Computed values

Task: estimate the harmonic transition-state theory on r²SCAN+rVV10//rev-vdW-DF2 result for the elementary step CH<sub>2</sub>C(C)C* + * → CH<sub>2</sub>CC* + C* on Ru(0001) (remark: the same calculation in rev-vdW-DF2 missed its lab check on barriers).
Answer: log10 of the forward rate constant in s⁻¹ at 200 °C 7.8, log10 of the forward rate constant in s⁻¹ at 300 °C 8.8, log10 of the forward rate constant in s⁻¹ at 400 °C 9.5 and common logarithm of the rate constant of the back reaction in s⁻¹ per site, at 300 °C and unit coverages 1.1

Task: estimate the harmonic transition-state theory on r²SCAN+rVV10//rev-vdW-DF2 result for the reaction MoCpN(CO)2* → MoCpN(CO)* + CO* on Mo(110) (remark: the same calculation in rev-vdW-DF2 missed its lab check on barriers).
Answer: log10 of the forward rate constant in s⁻¹ at 200 °C 2.0, log10 of the forward rate constant in s⁻¹ at 300 °C 4.0, log10 of the forward rate constant in s⁻¹ at 400 °C 5.4 and common logarithm of the rate constant of the back reaction in s⁻¹ per site, at 300 °C and unit coverages 6.9